Calculated properties

1. Y2AlSnGe2 (space group C2/m), (100) slab, 15.6 Å slab: AM05 density of states within about 0.2 eV of the Fermi level 0.436 states/eV per atom
2. NbRu2Al (space group P4/mmm), (110) slab, 4.4 Å slab: PBEsol density of states within about 0.2 eV of the Fermi level 0.978 states/eV per atom
3. SnGeSe4 (space group P2/m), sheet, 3 layers: LDA (remark: doubtful) density of states within about 0.2 eV of the Fermi level 0.136 states/eV per atom
4. TiGeSi (space group C2/c), (001) slab, 10.7 Å slab: RPBE density of states within about 0.2 eV of the Fermi level 0.620 states/eV per atom
5. HfZrVN3 (space group P3m1), (11-20) slab, 7.9 Å slab: PBE (remark: doubtful) density of states within about 0.2 eV of the Fermi level 0.592 states/eV per atom
6. PtCoAl (space group I4mm), (100) slab, 6.9 Å slab: PBEsol density of states within about 0.2 eV of the Fermi level 0.834 states/eV per atom, spin polarisation near the Fermi level -44.26 %, largest spin moment on one atom 1.899 μB
7. HfZr2N3 (space group P-3m1), (10-10) slab, 11.1 Å slab: PBE density of states within about 0.2 eV of the Fermi level 0.368 states/eV per atom
8. Fe2Co, thin film exposing the (010) face, approx. thickness: 8 Å, orientation: {110} (parent cubic basis), substitution: Mn for outermost Fe: r2SCAN density of states within about 0.2 eV of the Fermi level 0.716 states/eV per atom, spin polarisation near the Fermi level -56.45 %, largest spin moment on one atom 3.496 μB
9. Ti4NbN5 (space group Immm), (001) surface, 7.5 Å film: LDA density of states within about 0.2 eV of the Fermi level 0.570 states/eV per atom
10. stage-1 LiC6, (10-10) slab, 11.2 Å slab: PBE+D3 density of states within about 0.2 eV of the Fermi level 0.281 states/eV per atom
11. PtNiZn2 (space group Pmmm), (110) slab, 10.7 Å slab: r2SCAN density of states within about 0.2 eV of the Fermi level 0.376 states/eV per atom
12. YNiAl (space group P-62m), (10-10) surface, 12.1 Å film: r2SCAN density of states within about 0.2 eV of the Fermi level 0.768 states/eV per atom